Simulation summary

Calculations on triclinic Ta9As2Te16 (P1, triclinic) (long dopant–dopant distance) with r2SCAN+rVV10+SOC (remark: doubtful: it includes the strain energy of another functional's geometry) yield an E_int of the pair (< 0 for attraction) of 0.110 eV.
Calculations on Rh6Sn6SbS5 (P1) (far pair) with mBEEF (remark: doubtful: it includes the strain energy of another functional's geometry) yield an E_int of the pair (< 0 for attraction) of -0.155 eV.
Calculations on orthorhombic CdMg7Ge4O16 (Cmm2, orthorhombic) (near configuration) with r2SCAN+SOC (remark: doubtful: it includes the strain energy of another functional's geometry) yield an E_int of the pair (< 0 for attraction) of -0.095 eV.
With LDA, we obtain for trigonal Sn4Zr2S5ClSe6 (P3m1, trigonal) (intermediate pair) an E_int of the pair (< 0 for attraction) of 0.182 eV.
Calculations on Ni6V6O19Cl2 (P1) (far pair) with r2SCAN+rVV10 (remark: doubtful: it includes the strain energy of another functional's geometry) yield an E_int of the pair (< 0 for attraction) of -0.220 eV.
Calculations on monoclinic Ag9Au2Pt16 (C2/m, monoclinic) (long dopant–dopant distance) with EAM (force field) yield an E_int of the pair (< 0 for attraction) of -0.029 eV.
With PET-OMat-S (machine-learned potential), we obtain for triclinic Ca3Na6Ge3Se2Br16 (P1, triclinic) (near configuration) an E_int of the pair (< 0 for attraction) of -0.651 eV.
Calculations on monoclinic Ru17Zr (C2/m, monoclinic) (near configuration) with optB88-vdW (remark: doubtful: it includes the strain energy of another functional's geometry) yield an E_int of the pair (< 0 for attraction) of 0.228 eV.